Crystal & Space group & Case & Functional & Result & experimental value \\
\hline
Sr$_{2}$CaZnGaAsO$_{4}$ & P2$_{1}$/m, monoclinic & - & r2SCAN & mean atomic volume 16 Å^3/atom & - \\
LaHfSbO$_{6}$ & P312, trigonal & (10-11) facet & r2SCAN & surface energy γ 1.1 J m⁻² & - \\
siliceous ferrierite (SiO$_{2}$) & Immm, orthorhombic & - & HSE06 & computed band gap 7.5 eV & SiO2 (phase not stated): band gap = 9.0 eV (300 K) \\
Bi$_{3}$Al$_{3}$W$_{2}$S$_{13}$ & P312, trigonal & - & HSE06+D3 & computed smallest direct gap 1.56 eV; bandgap calculated with spin–orbit coupling (SOC) 1.28 eV; density ρ 5.49 g/cm³; decomposition energy (negative if stable) 135 meV per atom & - \\